Calculated properties

Y4CTe2 (C2/m), (001) surface, 21.8 Å film by MS-PBEl (remark: doubtful: it includes the strain energy of another functional's geometry) → γ<sub>surf</sub> 0.47 J m⁻²
CrGeO<sub>4</sub> (I4<sub>1</sub>md), (110) surface plane, slab thickness = 8.8 Å by HSE06 (remark: doubtful: it includes the strain energy of another functional's geometry) → γ<sub>surf</sub> 1.25 J m⁻²
LiCaGaF<sub>6</sub> (P312), (11-20) surface plane, slab thickness = 7.6 Å by PBEsol → γ<sub>surf</sub> 0.66 J m⁻²
Ba4SbTe2Br (I4/mmm), (100) surface, 3.4 Å film by rev-vdW-DF2 (remark: doubtful: it includes the strain energy of another functional's geometry) → γ<sub>surf</sub> 0.42 J m⁻²
MgTiIrAl (F-43m), (110) surface plane, slab thickness = 8.8 Å by LDA (remark: doubtful: it includes the strain energy of another functional's geometry) → γ<sub>surf</sub> 2.02 J m⁻²
TiRu<sub>5</sub>Al<sub>4</sub> (P4/mmm), (110) surface plane, slab thickness = 6.4 Å by r2SCAN → γ<sub>surf</sub> 2.51 J m⁻²
Ag<sub>2</sub>SO<sub>3</sub> (P2<sub>1</sub>/c), (001) surface plane, slab thickness = 14.1 Å by PET-OMAD-S (machine-learned potential) → γ<sub>surf</sub> 0.28 J m⁻²
C40 TaGe<sub>2</sub>, (11-20) surface plane, slab thickness = 4.1 Å by vdW-DF3-opt1 (remark: doubtful: it includes the strain energy of another functional's geometry) → γ<sub>surf</sub> 1.59 J m⁻²